* CaLaBiZrO6 [R3]: PBEsol reciprocal of the direction-averaged inverse hole effective mass 2.418 m0, median optical transition energy 6.845 eV
* copper(I) cyanide [P6mm], +2.4% biaxial strain in (11-20), no Poisson relaxation: SCAN+rVV10 reciprocal of the direction-averaged inverse hole effective mass 2.185 m0, strain energy per atom 17.40 meV/atom, ⟨σ_∥⟩ (tension positive) 7.795 GPa
* LiTiRhSn [F-43m], constrained to the LiZrRhSn lattice: MGGAC reciprocal of the direction-averaged inverse hole effective mass 0.926 m0
* Mg3MnO4 [Pmmm]: r2SCAN reciprocal of the direction-averaged inverse hole effective mass 2.130 m0, Voigt–Reuss–Hill shear modulus 110.0 GPa, modulus of elasticity (Hill average) 270.2 GPa, largest local spin magnetic moment μ_spin 4.292 μ_B, orbital magnetic moment of the most magnetic element 0.002 μ_B, Hill-averaged Poisson ratio 0.228